DFT results

vdW-DF-C09 predicts that the (110) surface of Si2CGe in Pmn21 (12.7 Å film) has an electron affinity of 4.47 eV.
r2SCAN predicts that the (100) surface of Zn3Ge in I4/mmm (6.0 Å film) has a work function of 4.55 eV.
r2SCAN+D3(BJ) gives a sheet of tetragonal SiS2 in P42/nmc (1 layer) an electron effective mass of 0.28 electron masses.
PBE gives the (111) surface of cubic K in Im-3m (7.6 Å film) a density of states within about 0.2 eV of the Fermi level of 0.889 states/eV per atom.
PBE predicts that P substituting for Se (next to 3 Mo) in SnMoSe4 in P-6m2 (1 in 16) has a density of states within about 0.4 eV of the Fermi level of 0.340 states/eV per atom.
PBEsol gives a Zn-on-Ga substitution (Zn_Ga) in tetragonal Zr2Ga in I4/mcm (1 in 8) a density of states within about 0.4 eV of the Fermi level of 1.033 states/eV per atom.
BLYP gives the (100) surface of tetragonal FeCoNi in I4mm (4.9 Å film) a magnetic moment of 1.68 μB per atom.
r2SCAN gives a Fe-on-Ni substitution (Fe_Ni) in tetragonal ThNi2B2C in I4/mmm (1 in 10) a substitution energy of 0.79 eV.
PBEsol predicts that monoclinic InGaAlN3 in P21 has a lattice constant a of 5.664 Å, a lattice constant b of 5.276 Å, a lattice constant c of 5.669 Å, a density of 5.733 g/cm³, a mean distance to the nearest neighbour of 1.945 Å and a β of the conventional cell of 119.9 °.
PBE predicts that the (010) surface of orthorhombic TiTaW2 in Cmm2 (6.9 Å film) has a work function of 4.72 eV.
vdW-DF-cx gives the (001) surface of α-MoSi2 in I4/mmm (7.8 Å film) a density of states within about 0.2 eV of the Fermi level of 0.466 states/eV per atom.
WC gives monoclinic Ba2Se3S in Pc an energy of mixing from BaSe2 and BaS2 in the C2/c structure of 13.97 meV/atom.
PBEsol predicts that a neutral Ti-site vacancy (V_Ti) (site 3 of 3) in trigonal HfTi5N6 in P-3m1 (48-atom cell) has a density of states within about 0.4 eV of the Fermi level of 0.359 states/eV per atom.
optB88-vdW predicts that a sheet of trigonal Ta3NbS8 in P-3m1 (3 layers) has a work function of 5.47 eV.
r2SCAN gives the (001) surface of NaCl-type LiH (10.1 Å film) an ionization energy of 4.30 eV.
PBEsol gives the (0001) surface of hexagonal close-packed Pb (14.6 Å film) a mean distance to the nearest neighbour of 3.424 Å, a distance between the film's outermost nuclei of 11.49 Å and a shortest distance between two atoms of 3.420 Å.
In experiments on FeRh (Pm-3m), the ordered moment is 3.3 μB (CsCl type, for Fe, antiferromagnetic state, low temperature, near-equiatomic). r2SCAN gives B2 FeRh a density of states within about 0.2 eV of the Fermi level of 0.768 states/eV per atom, a mean Fermi velocity of 3.372 10⁵ m/s, a spin polarisation near the Fermi level of -80.32 % and a largest spin moment on one atom of 3.353 μB.
PBE predicts that a C-on-N substitution (C_N) (site 4 of 4) in monoclinic GeSi2N4 in Cc (1 in 16) has a net spin moment of the cell of 1 μB and a largest spin moment on one atom of 0.340 μB.
SevenNet-0+D3(BJ) (machine-learned potential) predicts that InGa3Se2S2 in Pm has a lowest optical phonon at the zone centre (negative if imaginary) of 35.70 cm⁻¹.
r2SCAN+rVV10 gives Ta substituting for W in W2Mo in I4/mmm (1 in 18) a density of states within about 0.4 eV of the Fermi level of 0.489 states/eV per atom.
PET-MAD-S 1.6 (machine-learned potential) gives rhombohedral ZnGePAs in R3m a shear modulus (Hill average) of 39.83 GPa, a Young's modulus (Hill average) of 99.27 GPa, an elastic constant C11 of 134.9 GPa, an elastic constant C12 of 46.88 GPa, an elastic constant C13 of 26.13 GPa and an elastic constant C33 of 121.8 GPa.
MACE-MPA-0 (machine-learned potential) predicts that the (110) surface of tetragonal MgCdSe2 in I-42d (4.2 Å film) has a surface energy of 0.30 J/m².
CHGNet 0.3.0 (machine-learned potential) predicts that the (11-20) surface of trigonal InAl2Sb3 in P3m1 (9.0 Å film) has a surface energy of 0.25 J/m².
LDA gives a neutral O-site vacancy (V_O) (site 2 of 4) in monoclinic HfZrO4 in Pc (24-atom cell) a mean outward shift of the defect site's first shell of neighbours of 0.003 Å and a largest shift of a host atom of 0.053 Å.
LDA gives VCoCu in I4mm a magnetic moment of 0.00 μB per atom.
LDA predicts that Sn2Ge2Se2STe in Pm has a bulk modulus of 37 GPa.
PBEsol gives Ge3STe2 in Cm a transverse speed of sound in a polycrystal of 2.316 km/s and an elastic Debye temperature of 265.4 K.
MS2 predicts that C substituting for Ge in wurtzite SiGe in P63mc (1 in 24) (remark: doubtful: it includes the strain energy of another functional's geometry) has a substitution energy of 1.43 eV.
r2SCAN predicts that rhombohedral BiAlO3 in R3c has a volume of 11.1 Å³ per atom.
PBE predicts that the (11-20) surface of rhombohedral GaAlNAs in R3m (5.3 Å film) has an electron affinity of 4.20 eV.
r2SCAN predicts that the (001) surface of monoclinic AlTaO4 in P2/c (9.8 Å film) has an electron affinity of 3.60 eV.
LDA predicts that the (11-20) surface of trigonal AlGaAs2 in P3m1 (16.0 Å film) (remark: doubtful: it includes the strain energy of another functional's geometry) has a surface energy of 0.78 J/m².